{"compound": "beta-CuI", "space_group": "P-3m1, no. 164", "method": "HSE06", "calculated minimum direct band gap [eV]": 3.00, "ρ_calc [g/cm3]": 5.20, "energy above the lowest-energy combination of other phases [meV per atom]": 8, "experimental value": "CuI (marshite, γ, sphalerite type, F-43m): density 5.68 g/cm³; CuI (zincblende, F-43m): band gap 3.1 eV"}